First-principles data

Zn3STe2(100) (I-4m2), thickness t = 6.3 Å; HSE06; CBM depth below vacuum: 3.5 eV
Lu4S5O(100) (C2), thickness t = 14.7 Å; GGA-PBEsol; CBM depth below vacuum: 3.2 eV
ordered InSe0.5S0.5 (P-3m1), nanosheet, layer number N = 1; PBE+D3 (remark: doubtful); CBM depth below vacuum: 4.6 eV
GaAlO3 (Cc), (010) surface, 5.6 Å film; r2SCAN+rVV10; CBM depth below vacuum: 3.6 eV
Sr2CN2Cl2(010) (C2/m), thickness t = 10.6 Å; GGA-PBEsol; CBM depth below vacuum: 1.5 eV
ordered In0.2Ga0.6Al0.2P(11-20) (R3m), thickness t = 7.8 Å; GGA-PBEsol; CBM depth below vacuum: 4.2 eV
Bi2InSbTe6 (Pm), nanosheet, layer number N = 1; PBE+D3(BJ) (remark: doubtful); CBM depth below vacuum: 4.7 eV
cubic lithium sulfide(110), thickness t = 10.1 Å; r²SCAN; CBM depth below vacuum: 1.7 eV
Na3Cl2Br(110) (I4/mmm), thickness t = 5.7 Å; LDA; CBM depth below vacuum: 2.4 eV
ordered Sn0.5Ge0.5Se0.75S1.25, nanosheet; HSE03 (remark: doubtful); CBM depth below vacuum: 5.5 eV
SrCaPBr(110) (P4/mmm), thickness t = 9.2 Å; GGA-PBE; CBM depth below vacuum: 2.1 eV
theta-alumina(100), thickness t = 5.8 Å; PBE0@PBE; CBM depth below vacuum: 2.0 eV [experiment: Al2O3 (phase not stated): electron affinity 1.92 eV]
calcium carbide-I(110), thickness t = 13.5 Å; LAK; CBM depth below vacuum: 3.3 eV
Sb2Se2Te (R3m), nanosheet, layer number N = 1; PBE+D3(BJ) (remark: doubtful); CBM depth below vacuum: 4.1 eV
SiO2 (silica), (001) slab, thickness ≈ 9 Å, Se substituted for the outermost O; r²SCAN; CBM depth below vacuum: 4.0 eV
ordered W0.5Mo0.5Se2 (Pmma), nanosheet, number of layers: 4; vdW-DF-cx; CBM depth below vacuum: 4.2 eV